| Formula | Space group | Case | Method | Remark | Result |
|---|---|---|---|---|---|
| cadmium telluride (CdTe) | - | Si_i migration, charge state +2 | HSE06 hybrid DFT | this method missed its lab check | migration energy for three-dimensional diffusion 0.78 eV |
| α-quartz silicon dioxide | P3_221 | complex of an As dopant on a Si site and an O vacancy | r2SCAN meta-GGA | the host may rearrange around As_Si–v_O(+2); As_Si–v_O(+2) may not be converged; the host may rearrange around As_Si–v_O(+1) | (2+/+) level relative to the valence band maximum -0.30 eV |
| TiFe6Ge6 | P6/mmm | isolated S solute atom | r2SCAN meta-GGA | it replaces Ge | solution enthalpy at the solid solubility limit 1.80 eV; relaxation volume ΔV_rel 2.7 Å³ per solute atom |
| Cu2HgSiTe2S2 | C2 | Hg vacancy | r²SCAN with HSE06 band edges | further charges may be stable | (-/2-) level relative to the valence band maximum 0.20 eV; (-/2-) level's depth below the conduction band minimum 0.82 eV |
| rutile stannic oxide | - | Ti_i migration, charge state +3, unpaired electrons: 1 | CCSD(T) embedded in RPA+ | At the lowest form or the saddle a carrier is only weakly bound, and spreads over much of the supercell; this method missed its lab check | [0 0 1] migration barrier 1.06 eV |
| Nb4Fe2N | Fd-3m | (110)-oriented surface, terminated by half a plane of Fe, with 2 Nb beneath | r2SCAN meta-GGA | - | WF 3.81 eV |
| KNH2 | P21/m | (110) surface, ending in H over H and KN, from the bulk band edges | r²SCAN+rVV10 | - | E_vac − E_CBM 0.37 eV |
| aluminum nitride (AlN) | - | Si_i migration, charge state +4 | r2SCAN meta-GGA | r2SCAN's barrier changed by +0.40 eV from the smaller supercell to the larger, so it may not be converged in the cell's size; this method missed its lab check | (0 0 1) in-plane migration barrier 2.81 eV |